Computed values

- HfZrC2 [#123]: PBEsol density of states within about 0.2 eV of the Fermi energy 0.141 states/eV per atom
- SnGe(001) surface [#51], d_slab = 18.5 Å, hydrogen termination: LDA (remark: doubtful) density of states within about 0.2 eV of the Fermi energy 0.040 states/eV per atom
- hcp Ru [P63/mmc], (10-10) surface, 7.0 Å film: PBE density of states within about 0.2 eV of the Fermi energy 1.462 states/eV per atom
- LiC6 [#191]: rSCAN density of states within about 0.2 eV of the Fermi energy 0.159 states/eV per atom
- α-lanthanum carbide: PBEsol density of states within about 0.2 eV of the Fermi energy 0.331 states/eV per atom, Fermi-surface average of vF 7.471 10⁵ m/s
- TiN [P-6m2], (11-20) surface, 10.1 Å film: PBEsol density of states within about 0.2 eV of the Fermi energy 0.657 states/eV per atom
- Si2CGe [#26]: PBE+D3 density of states within about 0.2 eV of the Fermi energy 0.089 states/eV per atom
- GeSi3C3Sn(11-20) surface [#156], 8.4 Å thick film: PBEsol density of states within about 0.2 eV of the Fermi energy 0.271 states/eV per atom
- Ni2TlS2 [#139]: LDA density of states within about 0.2 eV of the Fermi energy 0.861 states/eV per atom
- CuSn4(110) surface [#68], 11.3 Å thick film: PBEsol (remark: doubtful) density of states within about 0.2 eV of the Fermi energy 0.459 states/eV per atom
- NiCuAl3 [P3m1], (11-20) surface, 8.1 Å film: LDA density of states within about 0.2 eV of the Fermi energy 0.325 states/eV per atom
- rock-salt MnO [Fm-3m], (001) surface, 8.7 Å film: PBEsol (remark: not the ground state) density of states within about 0.2 eV of the Fermi energy 0.358 states/eV per atom, spin polarization near the Fermi level 25.42 %, max. atomic spin moment ms 4.275 μ_B
- rock-salt GeC [Fm-3m], (001) surface, 10.8 Å film: r2SCAN density of states within about 0.2 eV of the Fermi energy 0.302 states/eV per atom
- Hf3CoPd2Ge3 [Amm2], (010) surface, 5.9 Å film: r2SCAN density of states within about 0.2 eV of the Fermi energy 0.681 states/eV per atom
- B27 titanium monosilicide(001) surface, 9.9 Å thick film: WC density of states within about 0.2 eV of the Fermi energy 0.838 states/eV per atom
- CaMg [R-3m], (11-20) surface, 14.8 Å film: AM05 (remark: doubtful) density of states within about 0.2 eV of the Fermi energy 1.004 states/eV per atom